compound	space group	method	crystallographic density Dx [g/cm³]	ΔE vs. competing phases [meV/atom]	cohesive energy (E_coh) [eV/atom]
Cd₃Ru₂O₉	P1̄	r²SCAN	6.06	129	3.96